Computed values

Crystal; Symmetry; System; Method; Remark; Result; experiment
(100) Hg2 S3 Zn1 surface; Cmc2_1; thickness t = 18.1 Å; r2SCAN+D3(BJ); -; calculated band gap 1.14 eV; -
La1 Rh4 Sb3 Sr2; P-4m2; -; optB88-vdW; -; density of states within about 0.4 eV of the Fermi level 0.674 states/eV per atom; -
(110) C5 Ta3 V2 surface; I4/mmm; thickness t = 8.7 Å; optPBE-vdW; doubtful: it includes the strain energy of another functional's geometry; surface energy 1.55 J/m2; -
CuTa2O6; P-1; -; HSE12s; not the ground state; calculated band gap 4.80 eV; CuTa2O6 (phase not stated): band gap = 2.4 eV (approximate)
Mg2IrAl3; P63/mmc; (10-10) surface, 4.5 Å film; DFT (r2SCAN); -; density of states within about 0.2 eV of the Fermi level 0.549 states/eV per atom; -
Co8 Ge5 Si3; R3; -; hybrid DFT (HSE06); -; density of states within about 0.4 eV of the Fermi level 0.308 states/eV per atom; -
HfRu3C; Pm-3m; Ta substituting for Hf, 1 in 8; DFT (r2SCAN); -; substitution energy 1.13 eV; -
As1 Ca1 F1 Mg1 O4; C2/c; sodium dopant on a calcium site (NaCa), 1-in-4 replacement; DFT-PBEsol; -; substitution energy 5.46 eV; -